Calculated properties

r2SCAN-L predicts that Ga2C (space group P-3m1) has a formation energy of 0.53 eV per atom.

r2SCAN+rVV10 gives VPt3 (space group Pm-3m) (+1.5% uniaxial strain along [001]) (remark: doubtful) a mean Fermi velocity of 2.909 10⁵ m/s.